Computed values

| Compound | Space group | Case | Method | Remark | Result |
|---|---|---|---|---|---|
| Zr8O3N | P2/m | temperature: 300 | Boltzmann equation in r²SCAN | without scattering by electrons; metallic, and in good metals electrons carry most of the heat; the lattice part leaves out scattering by electrons, so may be too high | r2SCAN direction-averaged lattice thermal conductivity κL at room temperature 19.2 W m⁻¹ K⁻¹; κ_lat along the lowest-conductivity axis (T = 300 K, BTE, r²SCAN) 16.76 W m⁻¹ K⁻¹; max-to-min anisotropy ratio of the phonon thermal conductivity at room temperature from r²SCAN BTE calculations 1.25 |
| PbPtSe | P213 | - | vdW-DF3-opt2 | - | net magnetic moment μ 0.00 Bohr magnetons per atom |
| Al16Ni7Ti6(110) surface | Fm-3m | no spin | r2SCAN | - | surface formation energy 1.93 J/m² |
| tetragonal triiron boride | I-4 | - | r2SCAN | - | bulk elastic modulus 194 GPa |
| γ-molybdenum monocarbide(21-30) surface | - | - | r2SCAN | - | surface formation energy 3.64 J/m² |
| beta-magnesium molybdate | - | - | r2SCAN | - | ρ 3.81 g/cm³; E_compound − E_competing phases -46 meV per atom; cohesive energy of the solid 5.61 eV atom⁻¹ |
| Ba3As2P | P-62m | - | r²SCAN+rVV10 | - | atomic volume 34.7 Å3/atom |
| In4Mg7La3(011) surface | Immm | - | r²SCAN+rVV10 | - | surface formation energy 0.97 J/m² |